{"formula": "GeLi2MgO4", "sg": "Pmn2_1", "xc": "DFT (r2SCAN)", "cell volume per atom [Å3/atom]": 10.7}
{"formula": "AsMnS", "sg": "P2_1/c", "xc": "DFT (r2SCAN)", "3d orbital population per Mn atom (occupied states)": 5.4, "Mn 3d-band center vs. EF (occupied states) [eV]": -3.79, "4s orbital population per As atom (occupied states)": 1.8, "As 4s-band center vs. EF (occupied states) [eV]": -11.08, "4p orbital population per As atom (occupied states)": 3.5, "As 4p-band center vs. EF (occupied states) [eV]": -3.66}